Simulation summary

crystal & space group & case & theory & remark & result & observed \\
\hline
WN & P63mc & -0.8% biaxial strain in the (0001) plane & r2SCAN meta-GGA & - & length of lattice vector a 5.682 angstrom; c-axis length 5.783 angstrom; crystallographic density D$_x$ 16.25 g/cc; average nearest-neighbor distance 2.159 angstrom; shortest N–X distance (X in the first shell) 2.146 angstrom; longest N bond length in the first coordination shell 2.235 angstrom & unstrained WN (hexagonal, P-6m2): density 15940 kg/m³ \\
SrCa$_3$Pt$_2$Pd & R3m & R3m configuration, 50% heteroatomic pairs & r2SCAN meta-GGA & - & length of lattice vector a 4.953 angstrom; c-axis length 24.70 angstrom; crystallographic density D$_x$ 6.689 g/cc; average nearest-neighbor distance 2.989 angstrom & - \\
SrCaGeO$_4$ & Cmcm & - & r2SCAN meta-GGA & - & length of lattice vector a 5.358 angstrom; b lattice parameter 12.09 angstrom; c-axis length 5.359 angstrom; crystallographic density D$_x$ 5.059 g/cc; average nearest-neighbor distance 2.036 angstrom & - \\
BaSrCuP$_2$ & Cmc2$_1$ & biaxial ε$_∥$ = +1%, (001) plane & r2SCAN meta-GGA & - & length of lattice vector a 4.182 angstrom; b lattice parameter 17.81 angstrom; c-axis length 7.359 angstrom; crystallographic density D$_x$ 4.246 g/cc; average nearest-neighbor distance 2.644 angstrom; shortest Sr–X distance (X in the first shell) 3.088 angstrom & - \\
MnCo3Al2 & P-3m1 & +3% uniaxial strain along [0001] & DFT (PBEsol) & - & length of lattice vector a 3.959 angstrom; c-axis length 10.06 angstrom; crystallographic density D$_x$ 6.947 g/cc; average nearest-neighbor distance 2.432 angstrom; shortest Co–X distance (X in the first shell) 2.428 angstrom; longest Co bond length in the first coordination shell 2.558 angstrom & - \\
BaMgF$_4$ (barium magnesium fluoride) & Cmcm & - & HSE06 hybrid DFT & - & length of lattice vector a 4.164 angstrom; b lattice parameter 14.52 angstrom; c-axis length 5.758 angstrom; crystallographic density D$_x$ 4.535 g/cc; average nearest-neighbor distance 2.081 angstrom; shortest Ba–X distance (X in the first shell) 2.626 angstrom & BaMgF4 (Cmc21): density 4.5 g/cm³ \\
TaMo2B2 & P4/mbm & +1.6% biaxial strain in the (001) plane & r2SCAN meta-GGA & - & length of lattice vector a 6.188 angstrom; c-axis length 3.143 angstrom; crystallographic density D$_x$ 10.88 g/cc; average nearest-neighbor distance 2.232 angstrom; shortest Mo–X distance (X in the first shell) 2.391 angstrom; longest Mo bond length in the first coordination shell 2.456 angstrom & - \\
carbon dioxide phase III & - & at p = 6 GPa & r2SCAN+rVV10 & - & length of lattice vector a 4.798 angstrom; b lattice parameter 4.382 angstrom; c-axis length 6.084 angstrom; crystallographic density D$_x$ 2.285 g/cc; average nearest-neighbor distance 1.157 angstrom; min. NN distance for C 1.157 angstrom & CO2 (solid, Pa-3) at ambient pressure: density 1.56 g/cm³ (solid) \\
CsKCu$_2$C$_4$ & P4/mmm & biaxial ε$_∥$ = +1.5%, (001) plane & HSE06 hybrid DFT & - & length of lattice vector a 4.708 angstrom; c-axis length 19.82 angstrom; crystallographic density D$_x$ 2.625 g/cc; average nearest-neighbor distance 1.932 angstrom; shortest Cs–X distance (X in the first shell) 3.386 angstrom; longest Cs bond length in the first coordination shell 3.387 angstrom & - \\
CuNbO$_3$ & P2$_1$/c & - & r2SCAN meta-GGA & - & length of lattice vector a 5.641 angstrom; b lattice parameter 5.126 angstrom; c-axis length 7.689 angstrom; crystallographic density D$_x$ 6.134 g/cc; average nearest-neighbor distance 1.920 angstrom; lattice angle β of the conventional cell 95.33 deg & - \\
TiAg$_3$ & P4/nmm & - & r2SCAN meta-GGA & - & length of lattice vector a 2.884 angstrom; c-axis length 16.57 angstrom; crystallographic density D$_x$ 8.953 g/cc; average nearest-neighbor distance 2.860 angstrom & - \\
SeOCl$_2$ & P2$_1$/m & - & HSE06+D3 & doubtful: two programs disagree under rev-vdW-DF2 & length of lattice vector a 4.548 angstrom; c-axis length 4.436 angstrom & - \\